First-principles data

According to GGA-PBE, a (010)-oriented slab of MoTa (about 14 Å thick ({110} on the underlying cubic axes), with Nb for the outermost Ta) has a calculated electronic band gap of 0.00 eV.
According to GGA-PBE, an As-on-Te substitution in BiKTe2 in R-3m (under -0.8% of biaxial strain in the (0001) plane, 1 in 14) has a total spin moment ms of the cell of 0.992 Bohr magnetons and a maximum local spin moment of 0.151 Bohr magnetons.